First-principles data

crystal  system  theory  remark  thermochemical reaction threshold ΔE(0 K) [eV]
gas-phase dissociative ionization e⁻ + SiMeCl2 → SiCl2⁺ + CH3 + 2 e⁻  -  B2GP-PLYP-D3(BJ)//ωB97X-D3(BJ)  not checked against measurements  11.53
gas-phase dissociative ionization e⁻ + AsH2(OiPr) → AsH(OiPr) + H⁺ + 2 e⁻  -  PBE0-D3(BJ)//ωB97X-D3(BJ)  not checked against measurements  16.46
TeO₂⁺ + Cl + 2e⁻ channel in electron ionization of gaseous TeO₂Cl  -  PBE0-D3(BJ)//ωB97X-D3(BJ)  not checked against measurements  12.06
gas-phase ion-pair formation e⁻ + Se(NMe2)(OH) → Se(OH)⁻ + NMe2⁺ + e⁻  -  r2SCAN-D4//ωB97X-D3(BJ)  not checked against measurements; a ground state's spin is unsure; the ion is taken intact, though it has a lower isomer  9.00
gas-phase dissociative ionization e⁻ + c-C2H4O → C2H3O⁺ (SMILES [CH]1CO1) + H + 2 e⁻  parent molecule: ethylene oxide  PBE0-D3(BJ)//ωB97X-D3(BJ)  -  11.97
gas-phase dissociative ionization e⁻ + Htfac → CF3C(OH)CHCO + CH3⁺ + 2 e⁻  parent molecule: trifluoroacetylacetone (enol)  PBE0-D3(BJ)//ωB97X-D3(BJ)  -  13.81
the gas-phase dissociative electron attachment e⁻ + ZrH3Cl → ZrH2Cl + H⁻  -  ωB97M-V//ωB97X-D3(BJ)  not checked against measurements; a structure keeps a stray imaginary mode  2.28
the gas-phase dissociative ionization e⁻ + GeH3Cl → GeH3 + Cl⁺ + 2 e⁻  -  r2SCAN-D4//ωB97X-D3(BJ)  not checked against measurements  17.07
the gas-phase dissociative electron attachment e⁻ + SiMe2Ph → SiMe2⁻ + Ph  -  r2SCAN-D4//ωB97X-D3(BJ)  not checked against measurements  2.63
SiOCl⁻ + Cl dissociation channel of electron attachment to an isolated SiOCl₂ molecule  -  r2SCAN-D4//ωB97X-D3(BJ)  not checked against measurements  1.33
gas-phase negative ion formation via e⁻ + HfCl₄(C₂H₄) → HfCl₃(C₂H₄) + Cl⁻  -  B2GP-PLYP-D3(BJ)//ωB97X-D3(BJ)  not checked against measurements  0.69
CF⁻ + C dissociation channel of electron attachment to an isolated C₂F molecule  parent molecule: fluoroethynyl radical  B2GP-PLYP-D3(BJ)//ωB97X-D3(BJ)  not checked against measurements  4.68
SF₂Cl⁺ + F + 2e⁻ channel in electron ionization of gaseous SF₃Cl  -  ωB97M-V//ωB97X-D3(BJ)  not checked against measurements  11.85
the gas-phase dissociative ionization e⁻ + Ni(PF3)3 → Ni(PF3)2⁺ + PF3 + 2 e⁻  -  B2GP-PLYP-D3(BJ)//ωB97X-D3(BJ)  not checked against measurements; the double hybrid and the other functionals disagree  10.44
gas-phase ion-pair formation e⁻ + SiH3(dmp) → SiH3⁻ + dmp⁺ (rearranged) + e⁻  dmp: 3-dimethylaminopropyl  r2SCAN-D4//ωB97X-D3(BJ)  not checked against measurements  7.17
gas-phase ion-pair formation e⁻ + YCl2(OMe) → YCl(OMe)⁺ + Cl⁻ + e⁻  -  B2GP-PLYP-D3(BJ)//ωB97X-D3(BJ)  not checked against measurements  7.73
gas-phase dissociative electron attachment e⁻ + SiHMe(OEt)2 → SiHMe(OEt) + OEt⁻  -  ωB97M-V//ωB97X-D3(BJ)  not checked against measurements  3.56
process YI(g) + e⁻ → Y⁺(g) + I(g) + 2e⁻  -  PBE0-D3(BJ)//ωB97X-D3(BJ)  not checked against measurements; includes a large, rough spin-orbit shift; a ground state's spin is unsure  9.85
the gas-phase dissociative electron attachment e⁻ + IrOI2 → IrI2 + O⁻  -  CCSD(T)//ωB97X-D3(BJ)  not checked against measurements; some of this molecule's thresholds have a large triples correction  3.06
gas-phase dissociative ionization e⁻ + Hf(OEt) → Hf + OEt⁺ (rearranged) + 2 e⁻  -  r2SCAN-D4//ωB97X-D3(BJ)  not checked against measurements; an atom's spin-orbit lowering may be too small  11.54
OH⁻ formation from gaseous HfCl(OH) by electron-induced ion-pair dissociation, leaving HfCl⁺  -  PBE0-D3(BJ)//ωB97X-D3(BJ)  not checked against measurements; the spin-orbit correction may lower a closed shell slightly too much  10.94
gas-phase dissociative ionization e⁻ + HfCl3(OPh) → HfCl2(OPh)⁺ + Cl + 2 e⁻  -  B2GP-PLYP-D3(BJ)//ωB97X-D3(BJ)  not checked against measurements  12.40
gas-phase ion-pair formation e⁻ + SnMe3(OPh) → SnMe3⁺ + OPh⁻ + e⁻  -  r2SCAN-D4//ωB97X-D3(BJ)  not checked against measurements  7.00
gas-phase dissociative electron attachment e⁻ + WO2(NEtMe)2 → WO(NEtMe)2 + O⁻  -  r2SCAN-D4//ωB97X-D3(BJ)  not checked against measurements  5.96
the gas-phase ion-pair formation e⁻ + SnCl2 → SnCl⁺ + Cl⁻ + e⁻  -  ωB97M-V//ωB97X-D3(BJ)  not checked against measurements  7.48
gas-phase dissociative ionization e⁻ + Al(CH2SiMe3)Cl2 → Al(CH2SiMe3)Cl⁺ (rearranged) + Cl + 2 e⁻  -  B2GP-PLYP-D3(BJ)//ωB97X-D3(BJ)  not checked against measurements  11.33
SiCl₃⁺ + Cl + 2e⁻ channel in electron ionization of gaseous SiCl₄  -  CCSD(T)//ωB97X-D3(BJ)  not checked against measurements  12.52
the gas-phase dissociative ionization e⁻ + B(OEt) → B + OEt⁺ (rearranged) + 2 e⁻  -  r2SCAN-D4//ωB97X-D3(BJ)  not checked against measurements  12.47
gas-phase negative ion formation via e⁻ + MoSCl → MoCl + S⁻  -  ωB97M-V//ωB97X-D3(BJ)  not checked against measurements; unsure, as CCSD(T) disagrees  2.12
gas-phase dissociative ionization e⁻ + Hf(MeCp)2 → Hf(MeCp)⁺ + MeCp + 2 e⁻  -  r2SCAN-D4//ωB97X-D3(BJ)  not checked against measurements; a ground state's spin is unsure  10.32
gas-phase ion-pair formation e⁻ + BCl2(SMe) → BCl(SMe)⁺ + Cl⁻ + e⁻  -  B2GP-PLYP-D3(BJ)//ωB97X-D3(BJ)  not checked against measurements  8.30
NH₂⁻ formation from gaseous SiF₂(NH₂) by electron-induced ion-pair dissociation, leaving SiF₂⁺  -  B2GP-PLYP-D3(BJ)//ωB97X-D3(BJ)  not checked against measurements  12.57